Calculated properties

HSE06 gives NaGe2N3 (space group Cmc2_1) a calculated E_gap of 4.04 eV.

r²SCAN predicts that Y4Zr3O12 (space group P1) has a calculated E_gap of 4.84 eV.

r²SCAN+rVV10 gives o'-diphosphorus pentoxide a calculated E_gap of 6.18 eV. Experimentally, P2O5 (amorphous) has an optical gap of 8.6 eV (UV absorption edge).

HSE06 predicts that HgCrTeO6 (space group P312) has a calculated E_gap of 2.06 eV.

DD-RSH-CAM with spin-orbit coupling predicts that foordite tin niobate has a calculated E_gap of 2.82 eV. Experimentally, it has an optical gap of 2.3 eV (powder, diffuse reflectance).

r²SCAN predicts that La5Pt6 (space group Cmmm) has a calculated E_gap of 0.00 eV.

HSE06 gives CsHoTe2 (space group R-3m) (remark: 4f levels left out) a calculated E_gap of 1.89 eV.

HSE06 predicts that KTlBr4 (space group Pnna) has a calculated E_gap of 3.13 eV.

r²SCAN gives CuScSeS (space group P3m1) a calculated E_gap of 0.94 eV.

HSE06+D3 predicts that SiTe2 (space group I-42d) has a calculated E_gap of 1.24 eV.

r²SCAN predicts that rock-salt terbium antimonide (remark: 4f levels left out) has a calculated E_gap of 0.00 eV.

HSE06 predicts that α-strontium phosphate has a calculated E_gap of 7.40 eV.